Simulation summary

formula  space group  system  theory  remark  result
TaF5 on the bare (010) surface of orthorhombic NiSi (Pnma, b the shortest lattice parameter)  -  molecular adsorption, coverage 0.89 nm⁻²  r²SCAN+rVV10  not checked against measurements; partly dissociated, with a bond stretched by over 18%; the thin slab distorts; counts from the monomer, though the vapour can be largely dimers; at best metastable, as a reacted form is lower in r2SCAN+rVV10  ΔE_ads (negative means binding) -1.59 eV
HfO2 on GaAs(110)  -  O atom (bonded to 3 Hf at 2.06 to 2.10 Å; 4.2 Å into the amorphous HfO2 from the interface) in a stack  r²SCAN ΔSCF on HSE06 geometries  atoms' shifts narrowly missed their lab check; one small model of the interface  O 1s core-electron binding energy shift (ΔCEBE), with the a-HfO2 interior average set to zero 0.39 eV
amorphous SiO2 with 4.1 OH per nm²  -  reaction O-H* + AlCl3 → O-AlCl2* + HCl, 1.45 nm² cell, gas at 10 Pa  transition-state theory on r²SCAN+rVV10  this method missed its lab check on sticking probabilities; one patch of a glass that a learned potential made; the adsorbed and transition states count from slightly different forms of the surface; the slab has a lower form  log10 of the net rate per site in s⁻¹ at 150 °C, for this reaction in the absence of competing ones 4.1; log10 of the net rate per site in s⁻¹ at 250 °C, for this reaction in the absence of competing ones 4.3; log10 of the net rate per site in s⁻¹ at 350 °C, for this reaction in the absence of competing ones 4.3; log10 of the net rate per site in s⁻¹ at 450 °C, for this reaction in the absence of competing ones 4.2
NbAl3 (niobium trialuminide)  I4/mmm, #139  (213) surface, outer planes as cut: Nb/Al/Al/Al at depths of 0.0/0.4/0.7/1.1 Å, axes: 3.8 × 3.8 × 8.6 Å  optB88-vdW//rev-vdW-DF2  not checked against measurements  γ_surf (at mid-range chemical potentials) 2.45 J m⁻²
perovskite SrTiO3 with 1 La for Sr and 1 N for O in 4 formula units  -  lowest arrangement found, stress-free, space group P1, pseudocubic axes a ≤ b ≤ c, single domain at 0 K and fixed strain  r²SCAN+rVV10 with PBEsol's Born charges and ε∞  this method missed its lab check; the cell is polar, so this may be a frozen ferroelectric's response; omits the quantum motion that keeps real SrTiO3 non-polar  orientationally averaged static dielectric constant 208; static relative permittivity along the a axis 209; static permittivity in the b direction 126; static dielectric tensor component ε_cc 290
gaseous TeH(SiH3)  -  name: hydrido(silyl)tellurium  ωB97M-V//ωB97X-D3(BJ)  -  energy change of the cation on relaxation from the neutral geometry -0.19 eV
SiHCl3 adsorbed on the Si-terminated HfSi(210) surface (b < c < a)  -  -  r²SCAN+rVV10//rev-vdW-DF2  the same calculation in rev-vdW-DF2 missed its lab check; some starts fell apart, so it may be short-lived  binding energy to the surface (negative if bound) -1.72 eV; formation energy relative to HCl(g), SiH4(g) and H2(g) -4.25 eV
Al-substituted rutile TiO2 (8-f.u. supercell, 2 Al_Ti, 1 oxygen vacancy)  -  coherent epitaxial (101) film on SnO2, most stable of the arrangements tested, P1 structure, in the ideal rutile frame  DFT (LDA)  not checked against measurements; the cell is polar, so this may be a frozen ferroelectric's response; undoped rutile TiO2 comes out much too soft; includes local shifts around the defects  ionic polarization P_ion (nominal charges) 21.1 μC/cm2